First-principles data

We ran PBEsol+DMFT on Mn on the Pt site in pyrite platinum pernitride (1 in 16) and found that its largest lasting moment of a d shell in the paramagnet is 3.256 μB and its largest instantaneous moment of a d shell is 3.455 μB.

We ran PBEsol+DMFT on Sn on the Ga site in MnGaGe (space group P4/nmm) (1 in 8) and found that its largest lasting moment of a d shell in the paramagnet is 2.599 μB and its largest instantaneous moment of a d shell is 3.023 μB.